| compound | case | method | remark | TS energy vs. gas-phase reactant [eV] |
|---|---|---|---|---|
| the reaction N2H4* → 2 NH2* on Ru(0001) precovered with 2.0 CH2CHCHCH2 per nm² | 1.02 nm² cell | RPBE//rev-vdW-DF2 | any barrier to entering the layer is left out | 0.13 |
| HCOOH(a) → HCO(a) + OH(a) on oxygen-precovered molybdenum (110) at 6.2 O nm⁻² | simulation cell of 1.12 nm² in the surface plane | RPBE//rev-vdW-DF2 | the layer rearranges into a higher form than its reference, and a lower one may exist; any barrier to entering the layer is left out | 0.13 |